Simulation summary

Crystal  Symmetry  System  Functional  Remark  Result
K2HgGeSe4  I-42m  -  GW (G₀W₀@PBEsol)  -  calculated band gap 2.71 eV
La3Pt3Ge  P-1  -  DFT (PBEsol)  -  electronic density of states near the Fermi level (within about 0.4 eV) 0.744 states/eV per atom
Pb2RuBiO6  -  thin (001)-oriented layer, with a thickness of about 8 Å, orientation given in the ordered crystal's own axes  HISS  not the ground state  maximum local spin moment 1.679 μB
ordered In0.5Ga0.5Te  -  neutral tellurium antisite on the gallium site in a sheet, simulation box of 36 atoms  DFT (PBEsol)  doubtful  electron work function 4.54 eV
CaMg6Zn6  P6/mmm  -  optB88-vdW  -  electronic density of states near the Fermi level (within about 0.4 eV) 0.305 states/eV per atom
Hf3NbCN2  Imm2  (010)-oriented surface, 11.3 Å thick film  GAM  doubtful: it includes the strain energy of another functional's geometry  surface energy per unit area 1.32 J m-2
ordered AlP0.5As0.5  Pmm2  tellurium on the arsenic site (site 3 of 3), site fraction 1/6  DFT-LDA  -  calculated widest gap in the density of states around EF 0.935 eV; calculated energy gap between occupied and unoccupied states 0.000 eV
Ta2AlO6  P42/mnm  (001) surface, 13.4 Å film  PET-OMat-S (machine-learned potential)  -  surface energy per unit area 1.64 J m-2